When an O atom (bonded to 2 In and 2 Ga; 2.65 Å from the defect) at an O vacancy holding two H (charge 0; as two H on metals; the missing O was bonded to 2 In and 2 Ga; nearest metals Ga at 1.8 Å, In at 2.1 Å, Ga at 2.4 Å, In at 2.5 Å and In at 3.6 Å) in amorphous InGaZnO4 (cooled at 270 K/ps) is calculated with LAK on r2SCAN geometries (remark: such values missed their lab check; a learned potential made the glass), the ¹⁷O NMR quadrupolar coupling parameter C_Q is 4.24 MHz.